bare m-HfO2(-111) surface, one impact of a neutral 5 eV Cl atom, incident along the normal, aimed at a point 0.1 Å from the highest Hf atom, on a line that passes 1.69 Å from O at the top and 0.10 Å from Hf 0.9 Å below the top, slab at 0 K, depths below the host's highest atom, negative above it by r2SCAN molecular dynamics (remark: one trajectory, not a mean) => E_kin of the slab at 72.9 fs 2.20 eV, E_kin of the slab at 90.2 fs 1.37 eV, E_kin of the slab at 109.6 fs 1.21 eV, E_kin of the slab at 151.4 fs 1.39 eV
bare W(100) surface, one impact of a neutral 15 eV He atom, normal incidence, impact parameters 0.70 Å to top-layer W and 1.57 Å to W at depth 1.5 Å, slab at 0 K, depth measured from the topmost host atom, positive inward by r2SCAN molecular dynamics (remark: one trajectory, not a mean) => E_kin of the slab at 16.6 fs 0.58 eV, E_kin of the slab at 24.4 fs 0.55 eV, E_kin of the slab at 32 fs 0.46 eV, E_kin of the slab at 42 fs 0.33 eV, E_kin of the slab at 49.4 fs 0.25 eV, E_kin of the slab at 89.4 fs 0.24 eV
Si(100)-(2×1) with Cl-saturated dimers (1 Cl on each dimer Si), one impact of a neutral 50 eV Ar atom, incident along the normal, aimed at a point 0.1 Å from the highest atom, which is Cl, on a line that passes 0.10 Å from Cl 1.9 Å above the top and 0.67 Å from Si at the top, slab at 0 K, depths below the host's highest atom, negative above it by r2SCAN molecular dynamics (remark: one trajectory, not a mean) => E_kin of the slab at 54.7 fs 31.21 eV, E_kin of the slab at 92.1 fs 20.60 eV, E_kin of the slab at 133.7 fs 13.58 eV, E_kin of the slab at 173.9 fs 10.92 eV, E_kin of the slab at 215.9 fs 15.22 eV, E_kin of the slab at 256.8 fs 14.74 eV
bare Pt(111) surface, one impact of a neutral 14.3 eV Xe atom, projectile launched 45° from the normal, aimed to miss one top-layer platinum atom by 1.61 Å and another by 1.20 Å, 0 K substrate, depths taken from the highest host atom, negative above it by r2SCAN molecular dynamics (remark: one trajectory, not a mean) => E_kin of the slab at 90.1 fs 0.97 eV, E_kin of the slab at 104.3 fs 2.09 eV, E_kin of the slab at 128.4 fs 3.71 eV, E_kin of the slab at 186 fs 2.86 eV, E_kin of the slab at 242.2 fs 1.62 eV, E_kin of the slab at 279.9 fs 1.89 eV